At the r²SCAN level, BeAg₃TeI₃ (R3m, No. 160) shows a volume of 32.1 Å³ per atom.